DFT results

a mean-field microkinetic model on optB88-vdW//rev-vdW-DF2 (worse than guessing on published processes) predicts that three-step thermal Mo ALD (Mo(acac)3 → O₂ → CH₃OH) on Mo(110) (doses: 10 Pa for 2 s then 100 Pa for 10 s then 100 Pa for 10 s, with 5 s purges, acac: acetylacetonate) (remark: this model missed its lab check; the precursor already loosens a ligand as it lands; the model has no sink for the precursor's carbon, so any that stays limits growth; saturation is unsure, as dense layers rebuild the surface; no growth of Mo; that may be false, as this functional puts deposition too far uphill) has a net Mo growth per cycle (400 °C) of 0.11 atoms/nm².
r²SCAN predicts that brittle cleavage parallel to the (101̄0) crystallographic plane of SiC in P6₃mc, no. 186 (4H polytype, interlayer spacing 0.89 Å at the cleavage plane, mixed Si/C termination on both faces) (remark: on a k-mesh that may miss the band edges) has a calculated band gap (at a rigid opening of 0.15 Å) of 2.59 eV, a calculated band gap (at a rigid opening of 0.3 Å) of 2.48 eV, a calculated band gap (at a rigid opening of 0.45 Å) of 2.28 eV, a calculated band gap (at a rigid opening of 0.54 Å) of 2.12 eV, a calculated band gap (at a rigid opening of 0.6 Å) of 2.01 eV and a calculated band gap (at a rigid opening of 0.8 Å) of 1.61 eV.
r2SCAN on r2SCAN+rVV10 geometries predicts that a C atom (bonded to 2 F, and to O of the surface) of intact adsorbed CF2 on hydroxylated α-Al₂O₃(0001) termination with 15.3 μ-OH/nm² (adsorbed at an areal density of 0.73/nm²) has a Bader charge of C (ground state) of 1.17 e, a Bader charge of C (with the core hole, counting its charge) of 0.75 e and an adsorbate's gain of Bader electrons with the core hole (which overstates the charge transfer) of 0.58.
r2SCAN+rVV10 gives the reaction O-H* + Ta(NtBu)(NEt2)3 → O-Ta(NtBu)(NEt2)2* + HNEt2 (first ligand exchange) on hydroxylated monoclinic HfO2(-111), with 2.3 terminal OH and 2.3 bridging OH per nm² (1.31 nm² cell) a zero-point correction to the activation barrier (from the adsorbed state) of -0.08 eV, a zero-point correction to the transition-state energy (relative to the separated reactants) of -0.08 eV, a zero-point correction to the adsorption energy before reaction of 0.01 eV and a zero-point correction to the reaction energy (from the separated reactants to the separated products) of 0.00 eV.
HSE06 on r2SCAN geometries predicts that an O atom (bonded to 1 Ga and 2 Zn at 1.79 to 1.93 Å) in amorphous multicomponent oxide with In, Ga and Zn cations in a mole ratio of 1:3:6 (no defects, quench #4) (remark: such values missed their lab check; a learned potential made the glass; the sign means little, as η is near 1) has a quadrupole coupling C_Q of ¹⁷O of -4.76 MHz.
r²SCAN predicts that a Ga atom (bonded to 4 O; 3.37 Å from the defect) at an O vacancy holding one H (charge +1; as H on metal; the missing O was bonded to 3 Ga; nearest metals Ga at 1.9 Å, Ga at 2.4 Å, Ga at 2.6 Å, Ga at 3.0 Å and Zn at 3.3 Å) in a-Ga-Zn-O (cation ratio Ga:Zn = 2:1) (remark: not checked against measurements; a learned potential made the glass; includes a lasting rearrangement of the glass; without the cell's charged background, about 0.2 eV higher per unit of positive charge; with the core hole its sign may differ) has an initial-state Ga 1s binding-energy shift (relative to its element's mean in the defect-free film) of 0.15 eV and an initial-state Ga 1s binding-energy shift (relative to the same atom without the defect) of 0.17 eV.
LC-ωPBE-D3(BJ)/SMD//B3LYP-D4 predicts that the aqueous cleavage of the Ge-H bond of GeH(GeH3)2-H (a cluster model of germanium) by water (helped by F⁻) (reactants plus 3 explicit H2O, etchant conc. 1 M, direct non-adduct route) (remark: this method missed its lab check; the change with temperature is unreliable; ωB97M-V's barriers for Ge and SiGe are far above those from measured etch rates) has a log10 of the Eyring rate per bond in s⁻¹ (80 °C, 1 mol/L of etchant) of -12.6.
rev-vdW-DF2 predicts that SiH adsorbed on CO-precovered Rh(111) with 7.9 CO per nm² (lateral cell area: 1.01 nm²) has a shortest bond from adsorbate Si to surface Rh of 2.29 Å and a Si-H bond length within the adsorbate of 1.49 Å.
r²SCAN gives wurtzite ZnO with Be on 8.33% of the cation sites ((0001) film at -2% biaxial strain, one quasi-random Zn44Be4O48 cell, single domain) (remark: not checked against measurements) a piezoelectric constant e33 of 0.98 C/m², a piezoelectric constant e31 of -0.77 C/m², a piezoelectric constant e15 of -0.57 C/m² and a piezoelectric constant e31,f of a clamped film of -1.21 C/m².
r2SCAN ΔSCF on r2SCAN+rVV10 geometries gives a C atom (bonded to H and 2 C, and to Si of the surface; one of 2 alike) of intact adsorbed benzotriazole on clean Si(100)-p(2×2) with buckled dimers (adsorbed at an areal density of 0.85/nm²) (remark: not checked against measurements) a core-level C 1s binding-energy shift (relative to C bonded to H and 2 C in gaseous benzotriazole, 1.38 and 1.41 Å from its heavy neighbours) of -0.59 eV, an initial-state part of the C 1s shift (relative to C bonded to H and 2 C in gaseous benzotriazole, 1.38 and 1.41 Å from its heavy neighbours) of 1.52 eV and a final-state (screening) part of the C 1s shift (relative to C bonded to H and 2 C in gaseous benzotriazole, 1.38 and 1.41 Å from its heavy neighbours) of -2.11 eV.
rev-vdW-DF2 gives a single Ru-for-Al substitution in the surface plane of IrAl(110) with mixed Al/Ir termination (remark: this method missed its lab check on pure metals) a substitution energy (Ru taken from solid Ru, Al returned to solid Al) of 3.31 eV and a segregation energy (from the like site 4.4 Å deep, negative if this site is favored) of -0.77 eV.
dielectric-dependent range-separated hybrid r2SCAN predicts that Te on S's site in free-standing monolayer 1T-SnS2 (remark: one charge is never the lowest in HSE06 (negative U); such values missed their lab check) has a transition level above valence band (+2/+1) of 0.87 eV, a transition level below conduction band (+2/+1) of 2.71 eV, a transition level relative to the vacuum level (+2/+1) of -7.15 eV, a transition level above valence band (+1/0) of 0.79 eV, a transition level below conduction band (+1/0) of 2.80 eV and a transition level relative to the vacuum level (+1/0) of -7.24 eV.
rev-vdW-DF2 predicts that SiCl2 adsorbed on Si-terminated TiSi(210) (axes b < c < a) (remark: this method missed its lab check on binding energies) has a harmonic free energy of adsorption at 10 Pa (200 °C) of -1.16 eV, a harmonic free energy of adsorption at 10 Pa (300 °C) of -0.90 eV and a harmonic free energy of adsorption at 10 Pa (400 °C) of -0.64 eV.
r2SCAN+rVV10 predicts that a freestanding Hf₀.₅Zr₀.₅O₂ membrane with (100) faces and 6 cation layers, derived from the monoclinic P21/c polymorph (alternating Hf/Zr layers, coverage of 1 HF per 27 Å² surface cell on each side) (remark: the same calculation in HSE06 missed its lab check; sensitive to the arrangement of H; the k-mesh can miss a band edge) has an ionisation energy (from the bulk band edge, mean of both faces) of 8.28 eV.
DD-RSH-CAM predicts that a Sn-for-Nb substitution in B-Nb₂O₅ in C2/c, no. 15 (remark: this method missed its lab check) has a transition level above valence band (0/-1) of 1.88 eV and a transition level below conduction band (0/-1) of 3.09 eV.
HSE06 gives Re on Sc's site in ScAl7N8 in Cm (an ordered alloy) (remark: the carriers may be the host's own; a charge may not be stable) a highest stable charge of 4 e.
HISS gives a three-coordinated Si dangling-bond site (all three neighbours Si) near the interface of Al₂O₃/SiO₂ on a Si(001) substrate (0.5 Å deep in Si, interface 1, top SiO₂/Si(001) interface) (remark: one site in one model; shallow levels aren't counted) a stable charge with the Fermi level at the VBM of Si of 0.00 e and a stable charge with the Fermi level at the CBM of Si of -1 e.
PBE0-D3(BJ)//ωB97X-D3(BJ) predicts that the dissociative attachment process e + NbO(OH)₃ → O⁻ + Nb(OH)₃ in the gas phase (remark: not checked against measurements; a ground state's spin is unsure) has a thermochemical threshold energy at 0 K of 6.49 eV.
PBE0-D3(BJ) predicts that the gas-phase reaction TaF4(OH) → TaF3(OH) + F has a bond dissociation enthalpy at 298 K of 567.6 kJ/mol and a reaction entropy at 298 K and 1 bar of 146 J/(mol K).
r2SCAN + T-matrix and Boltzmann transport gives a La-for-Zn substitution in B4 ZnO (direction-averaged, q = +1, n_def = 1e20 cm⁻³, carrier-phonon scattering not included) (remark: this method missed its lab check on dopants that give free carriers; the defect's scattering is probably a little low) a reduction of the lattice thermal conductivity at 300 K of 46 % and an added thermal resistivity at 300 K of 18 m K/kW.
LDA predicts that a parallel bilayer of BN in Ab Ab stacking (stacking sequence read from the bottom up, capital letters denote anions) (remark: not checked against measurements) has an energy relative to Ab Bc stacking of 26.43 meV per unit cell and an interlayer spacing between the facing atomic planes of 3.581 Å.
ωB97M-V/C-PCM//B3LYP-D4 predicts that the reaction of Si(NH₂)₄ with H₂SO₄ in aqueous solution to form NH₃ and Si(NH₂)₃(OS(O)₂(OH)) (1 M in pure H2O, no dissociation, no explicit solvent waters) (remark: checked against only a few measurements) has a Gibbs energy of reaction at 25 °C of -120.3 kJ/mol.
LAK gives Ti₂AlN MAX phase (geometry optimized at the r²SCAN level) a ballistic conductance per area (across the (0001) plane) of 0.476 ×10¹⁵ S/m², a ballistic conductance per area (across the (10-10) plane) of 0.534 ×10¹⁵ S/m², a ballistic conductance per area (across the (11-20) plane) of 0.536 ×10¹⁵ S/m² and a ballistic conductance per area (across the (10-11) plane) of 0.548 ×10¹⁵ S/m².
HSE06 predicts that an interstitial Si atom in tetragonal ZrO₂ has a distance from the Si atom to its nearest neighbour, O (charge +4) of 1.63 Å.